Calculated properties

r2SCAN run on Ca2Ni3CuAs4 (P-4m2) finished: computed E_g = 0.0 eV
HSE06 run on hexagonal La₄NS₃Cl₃ (P6₃mc) finished: computed E_g = 4.0 eV
r2SCAN run on monoclinic ordered K₁.₅Li₀.₅PuO₃ (C2/m) finished: computed E_g = 1.2 eV
r2SCAN run on Sr2AcGaO5 (I4/mcm) finished: computed E_g = 4.0 eV
HSE06 run on orthorhombic TiAsS (Immm) finished: computed E_g = 0.0 eV
HSE06 run on tetragonal CoFePaO₆ (P4₂nm) finished: computed E_g = 1.7 eV
HSE06 run on orthorhombic RbK₂Sn₂Cl₇ (Imm2) finished: computed E_g = 3.0 eV
r2SCAN run on orthorhombic La₃YIn (Cmcm) finished: computed E_g = 0.0 eV
r2SCAN run on orthorhombic La₃Ir₂Zn (Pnma) finished: computed E_g = 0.0 eV
r2SCAN run on Cs2Nb3O5F7 (C2/c) finished: computed E_g = 3.5 eV
HSE06 run on tetragonal Rb₂KPdF₆ (I4/m) finished: computed E_g = 3.0 eV
HSE06 run on monoclinic Ta₃CS₃ (P2₁/m) finished: computed E_g = 0.0 eV
HSE06 run on trigonal CsNaUCl₆ (P3̄1c) finished: computed E_g = 3.3 eV
r2SCAN run on tetragonal BaRu₂Si₂ (I4/mmm) finished: computed E_g = 0.0 eV
r2SCAN run on trigonal ZnS (zinc sulfide) (P3m1) finished: computed E_g = 2.7 eV; vs experimental value: ZnS (β, zincblende, F-43m): band gap = 3.84 eV
r²SCAN+rVV10 run on rhombohedral GdYAs₂ (R3̄m) finished: computed E_g = 0.0 eV
HSE06 run on triclinic C₁₈H₂₄N₂O₄ (P1̄) finished: computed E_g = 5.4 eV
HSE06 run on AuTeCl7 (P-1) finished: computed E_g = 2.6 eV
HSE06 run on monoclinic C₂H₅N₄O₃PZn (C2/c) finished: computed E_g = 5.8 eV
r2SCAN run on monoclinic ordered Ta₁.₅Nb₁.₅Pd (C2/m) finished: computed E_g = 0.0 eV
HSE06 run on monoclinic BiAuO₂ (P2₁/m) finished: computed E_g = 1.9 eV
r2SCAN run on monoclinic YbSiN₂ (P2₁/c) finished: computed E_g = 0.9 eV
HSE06 run on Na3GaS3 (P21/c) finished: computed E_g = 4.0 eV
r2SCAN run on cubic Hf₄Sb₃ (I4̄3d) finished: computed E_g = 0.0 eV
HSE06 run on Fe3GeC (Cmcm) finished: computed E_g = 0.0 eV
HSE06 run on tetragonal Cs₂RhBr₅ (I4mm) finished: computed E_g = 2.0 eV
GW (G0W0 from r²SCAN) run on orthorhombic La₃InO₆ (Cmc2₁) finished: computed E_g = 4.7 eV
r2SCAN run on K2HgNp3O12 (C2/m) finished: computed E_g = 0.8 eV
HSE06 run on orthorhombic NaIn₃S₅ (Pbam) finished: computed E_g = 2.2 eV
HSE06 run on RbCd4AsP2 (R-3m) finished: computed E_g = 0.5 eV
HSE06 run on tetragonal CsHBr₂ (I4/mcm) finished: computed E_g = 5.8 eV
HSE06 run on rhombohedral PdCu₃Au₃ (R3̄) finished: computed E_g = 0.0 eV